Task: estimate the ωB97M(2)//PBE0-D3(BJ) result for the gas-phase reaction SiHMe(OEt)2 → SiHMe(OEt) + OEt (remark: not checked against measurements).
Answer: bond-breaking enthalpy at 298 K 501.1 kJ mol⁻¹